Computed values

CHGNet 0.3.0 (machine-learned potential) predicts that MnS (P63/mmc, No. 194) (remark: not the ground state; doubtful: it relaxed to a cell whose proportions differ from the given one's by over 8%) has a C44 of 31.96 GPa, a Poisson's ratio (Hill) of 0.396, a speed of sound (longitudinal, polycrystalline) of 5.946 km s⁻¹, a S-wave velocity of the polycrystalline material of 2.467 km s⁻¹ and an elastic-constant Debye temperature T_D of 353.5 K. When MnS (NaCl structure, Fm-3m) is measured, the Debye temperature is 420 K (from elastic constants, from measured elastic constants).
SevenNet-0 (machine-learned potential) predicts that BaKAs (P-62m, No. 189) has a C44 of 8.90 GPa, a Poisson's ratio (Hill) of 0.323, a speed of sound (longitudinal, polycrystalline) of 3.061 km s⁻¹, a S-wave velocity of the polycrystalline material of 1.567 km s⁻¹ and an elastic-constant Debye temperature T_D of 157.5 K.
PET-OMat-S (machine-learned potential) predicts that Mn2CoAl3 (P4/mmm) has a C44 of 125.1 GPa, a Poisson's ratio (Hill) of 0.247, a speed of sound (longitudinal, polycrystalline) of 7.070 km s⁻¹, a S-wave velocity of the polycrystalline material of 4.099 km s⁻¹ and an elastic-constant Debye temperature T_D of 580.8 K.
PET-OMAD-S (machine-learned potential) gives Mo4V3 (R-3, No. 148) a C44 of 82.51 GPa, a Poisson's ratio (Hill) of 0.372, a speed of sound (longitudinal, polycrystalline) of 5.843 km s⁻¹, a S-wave velocity of the polycrystalline material of 2.641 km s⁻¹ and an elastic-constant Debye temperature T_D of 366.1 K.
PBEsol gives FeMn2Si (I4/mmm, No. 139) (remark: doubtful) a C44 of 162.9 GPa, a Poisson's ratio (Hill) of 0.269, a speed of sound (longitudinal, polycrystalline) of 7.306 km s⁻¹, a S-wave velocity of the polycrystalline material of 4.107 km s⁻¹ and an elastic-constant Debye temperature T_D of 618.4 K.
MACE-MPA-0 (machine-learned potential) gives La2RhCd4Ge2 (I4/mmm) a C44 of 27.38 GPa, a Poisson's ratio (Hill) of 0.276, a speed of sound (longitudinal, polycrystalline) of 3.481 km s⁻¹, a S-wave velocity of the polycrystalline material of 1.935 km s⁻¹ and an elastic-constant Debye temperature T_D of 220.5 K.
PET-OMat-S (machine-learned potential) predicts that Al2InBSb4 (P-4m2, No. 115) has a C44 of 32.88 GPa, a Poisson's ratio (Hill) of 0.280, an empirical Vickers hardness estimate of 4.029 GPa, a speed of sound (longitudinal, polycrystalline) of 4.237 km s⁻¹, a S-wave velocity of the polycrystalline material of 2.342 km s⁻¹ and an elastic-constant Debye temperature T_D of 254.5 K.
HSE06 predicts that Re3Si (Fm-3m) has a C44 of 64.21 GPa, a Poisson's ratio (Hill) of 0.411, a speed of sound (longitudinal, polycrystalline) of 5.009 km s⁻¹, a S-wave velocity of the polycrystalline material of 1.947 km s⁻¹ and an elastic-constant Debye temperature T_D of 273.4 K.
EAM (force field) gives Cu4Pt2Ni (R3m, No. 160) a C44 of 41.14 GPa, a Poisson's ratio (Hill) of 0.372, a speed of sound (longitudinal, polycrystalline) of 3.991 km s⁻¹, a S-wave velocity of the polycrystalline material of 1.804 km s⁻¹ and an elastic-constant Debye temperature T_D of 259.4 K.
SevenNet-0 (machine-learned potential) gives AlInCaSe4 (I-4, No. 82) (remark: doubtful: it relaxed to a cell whose proportions differ from the given one's by over 8%) a C44 of 12.84 GPa, a Poisson's ratio (Hill) of 0.354, a speed of sound (longitudinal, polycrystalline) of 2.825 km s⁻¹, a S-wave velocity of the polycrystalline material of 1.343 km s⁻¹ and an elastic-constant Debye temperature T_D of 142.6 K.
LDA gives LaGeBi2 (P4/mmm, No. 123) a C44 of 36.97 GPa, a Poisson's ratio (Hill) of 0.310, a speed of sound (longitudinal, polycrystalline) of 3.277 km s⁻¹, a S-wave velocity of the polycrystalline material of 1.719 km s⁻¹ and an elastic-constant Debye temperature T_D of 191.5 K.
PET-MAD-S 1.6 (machine-learned potential) gives PtCaBa (P4/nmm, No. 129) a C44 of 15.24 GPa, a Poisson's ratio (Hill) of 0.331, a speed of sound (longitudinal, polycrystalline) of 2.950 km s⁻¹, a S-wave velocity of the polycrystalline material of 1.482 km s⁻¹ and an elastic-constant Debye temperature T_D of 157.6 K.
HSE06 predicts that infinite-layer NiLaO2 (remark: doubtful) has a C44 of 38.33 GPa, a maximum spin magnetic moment on a single atom of 1.023 μ_B, a Poisson's ratio (Hill) of 0.308, a speed of sound (longitudinal, polycrystalline) of 5.801 km s⁻¹, a S-wave velocity of the polycrystalline material of 3.058 km s⁻¹ and an elastic-constant Debye temperature T_D of 431.2 K.
SevenNet-l3i5 (machine-learned potential) gives Sc5FePd4 (P4/mmm) a C44 of 11.63 GPa, a Poisson's ratio (Hill) of 0.430, a speed of sound (longitudinal, polycrystalline) of 4.558 km s⁻¹, a S-wave velocity of the polycrystalline material of 1.600 km s⁻¹ and an elastic-constant Debye temperature T_D of 208.1 K.
SevenNet-l3i5 (machine-learned potential) predicts that NiFe4 (I4/m, No. 87) has a C44 of 76.44 GPa, a Poisson's ratio (Hill) of 0.307, a speed of sound (longitudinal, polycrystalline) of 4.705 km s⁻¹, a S-wave velocity of the polycrystalline material of 2.484 km s⁻¹ and an elastic-constant Debye temperature T_D of 363.9 K.
r²SCAN gives AuFe4Nb5 (P4/mmm, No. 123) (remark: doubtful) a C44 of 61.00 GPa, a Poisson's ratio (Hill) of 0.358, a speed of sound (longitudinal, polycrystalline) of 5.039 km s⁻¹, a S-wave velocity of the polycrystalline material of 2.366 km s⁻¹ and an elastic-constant Debye temperature T_D of 319.9 K.